{"formula": "copper aluminum chromium sulfide CuAlCr4S8", "sg": "I-4m2, No. 119", "case": "neutral copper-on-sulfur antisite (CuS) (next to 1 Al and 3 Cr), 28-atom simulation cell, with respect to the elemental phases", "xc": "r²SCAN", "remark": "doubtful: it includes the strain energy of another functional's geometry", "formation energy E_f [eV]": 4.56}
{"formula": "Cd3HgS3Se", "sg": "P3m1, No. 156", "case": "neutral cadmium vacancy (VCd) (next to 4 S), 32-atom simulation cell, with respect to the elemental phases", "xc": "GGA-PBEsol", "remark": "doubtful", "formation energy E_f [eV]": 3.70}